Compound; Space group; Case; measured; Theory; Result
MoTeS; #164; -; -; r2SCAN+rVV10; "density ρ 6.45 g/cm³; decomposition energy (negative if stable) 82 meV/atom; atomization energy per atom 4.43 eV/atom"
HfTaAs; #62; -; -; r²SCAN; "density ρ 13.51 g/cm³; decomposition energy (negative if stable) -24 meV/atom; atomization energy per atom 6.52 eV/atom; D(E_F) 0.46 per eV per atom"
RbCr3O8; C2/m; -; -; r2SCAN+U; "density ρ 3.28 g/cm³; decomposition energy (negative if stable) -28 meV/atom"
HfTa3N4; #221; -; -; r²SCAN; "density ρ 14.88 g/cm³; decomposition energy (negative if stable) 309 meV/atom; atomization energy per atom 7.36 eV/atom; D(E_F) 0.38 per eV per atom"
Ta5Rh; #12; -; -; r2SCAN+rVV10; "density ρ 16.36 g/cm³; decomposition energy (negative if stable) -2 meV/atom; atomization energy per atom 8.17 eV/atom; D(E_F) 0.54 per eV per atom"
Li4Cu2Ag3; #2; -; -; r²SCAN; "density ρ 6.07 g/cm³; decomposition energy (negative if stable) 61 meV/atom; atomization energy per atom 2.59 eV/atom; D(E_F) 0.31 per eV per atom"
BaMg5Ga3; #63; -; -; r²SCAN; "density ρ 3.54 g/cm³; decomposition energy (negative if stable) 24 meV/atom; atomization energy per atom 2.38 eV/atom; D(E_F) 0.39 per eV per atom"
MnTa2S4; P-3m1; -; -; r2SCAN+rVV10; "density ρ 7.54 g/cm³; decomposition energy (negative if stable) 88 meV/atom; atomization energy per atom 5.79 eV/atom; D(E_F) 0.13 per eV per atom"
Sc8O3N2; #166; spin-unpolarized; -; r²SCAN; "density ρ 3.96 g/cm³; atomization energy per atom 5.98 eV/atom; D(E_F) 0.461 per eV per atom"
La11Sn10; I4/mmm; -; -; r²SCAN; "density ρ 6.55 g/cm³; decomposition energy (negative if stable) 14 meV/atom; atomization energy per atom 4.52 eV/atom; D(E_F) 0.56 per eV per atom"
KHf3Te6; #164; -; -; r²SCAN; "density ρ 6.99 g/cm³; decomposition energy (negative if stable) 38 meV/atom; atomization energy per atom 4.38 eV/atom; D(E_F) 0.31 per eV per atom"
ordered AgTe0.5S1.5; #9; -; -; rev-vdW-DF2; "density ρ 5.46 g/cm³; decomposition energy (negative if stable) 8 meV/atom"
Dy3SbO3; #12; -; -; r2SCAN+rVV10; "density ρ 8.54 g/cm³; decomposition energy (negative if stable) 26 meV/atom"
Y2NiZn; #38; -; -; r²SCAN; "density ρ 5.76 g/cm³; decomposition energy (negative if stable) 38 meV/atom; atomization energy per atom 3.93 eV/atom; D(E_F) 0.85 per eV per atom"
Ag5Cr2F12; #12; -; -; r²SCAN; "density ρ 5.32 g/cm³; decomposition energy (negative if stable) 53 meV/atom; atomization energy per atom 3.66 eV/atom"
ZnBe3Se4; #215; -; -; r²SCAN; "density ρ 4.56 g/cm³; decomposition energy (negative if stable) 24 meV/atom; atomization energy per atom 3.77 eV/atom"
YFe2Al10; #63; -; -; r²SCAN; "density ρ 3.91 g/cm³; decomposition energy (negative if stable) -15 meV/atom; atomization energy per atom 4.10 eV/atom; D(E_F) 0.28 per eV per atom"
ScRhGe; #62; -; -; r²SCAN; "density ρ 7.34 g/cm³; decomposition energy (negative if stable) -61 meV/atom; atomization energy per atom 5.50 eV/atom; D(E_F) 0.34 per eV per atom"
MgCoF6; #148; -; -; r2SCAN+U; "density ρ 3.66 g/cm³; decomposition energy (negative if stable) -22 meV/atom"
Ba2ZnN2; #139; -; -; r²SCAN; "density ρ 5.43 g/cm³; decomposition energy (negative if stable) -51 meV/atom; atomization energy per atom 3.63 eV/atom"
Y2AuSe; R-3m; -; -; r²SCAN; "density ρ 7.50 g/cm³; decomposition energy (negative if stable) 52 meV/atom; atomization energy per atom 5.00 eV/atom; D(E_F) 0.57 per eV per atom"
Sc2InAl2; #65; -; -; r²SCAN; "density ρ 4.34 g/cm³; decomposition energy (negative if stable) 16 meV/atom; atomization energy per atom 4.05 eV/atom; D(E_F) 0.56 per eV per atom"
NbO(PO4); P4/n; -; -; r²SCAN; "density ρ 4.00 g/cm³; atomization energy per atom 6.12 eV/atom"
TbFe6Sn6; #63; -; -; r²SCAN; "density ρ 8.80 g/cm³; decomposition energy (negative if stable) 70 meV/atom; D(E_F) 0.36 per eV per atom"
Zr2CO; C2/c; -; -; r²SCAN; "density ρ 6.92 g/cm³; decomposition energy (negative if stable) 45 meV/atom; atomization energy per atom 7.41 eV/atom; D(E_F) 0.30 per eV per atom"
Mg3Ag6Ga; #11; -; -; r²SCAN; "density ρ 7.48 g/cm³; decomposition energy (negative if stable) 17 meV/atom; atomization energy per atom 2.65 eV/atom; D(E_F) 0.26 per eV per atom"
indium(II) telluride; #140; -; density 6.29 g/cm³ (tetragonal); HSE06+D3; density ρ 6.76 g/cm³
rocksalt yttrium(II) oxide; -; -; -; r²SCAN; "density ρ 6.32 g/cm³; atomization energy per atom 6.47 eV/atom; D(E_F) 0.391 per eV per atom"
NaPO3; P21/c; -; density 2.5 g/cm³ (Kurrol's salt, monoclinic, single crystal, pycnometry or flotation); r²SCAN; "density ρ 2.81 g/cm³; decomposition energy (negative if stable) 21 meV/atom; atomization energy per atom 4.98 eV/atom"
NGO; #62; -; density 7.57 g/cm³ (orthorhombic, single crystal); HSE; "density ρ 7.53 g/cm³; decomposition energy (negative if stable) 21 meV/atom"
trizinc diantimonide; #12; -; Zn3Sb2 (orthorhombic): density 6.33 g/cm³; r²SCAN; "density ρ 5.76 g/cm³; decomposition energy (negative if stable) 4 meV/atom; atomization energy per atom 1.96 eV/atom; D(E_F) 0.01 per eV per atom"
Ca2MoO4; Pbca; -; -; r2SCAN+U; "density ρ 4.31 g/cm³; decomposition energy (negative if stable) 22 meV/atom"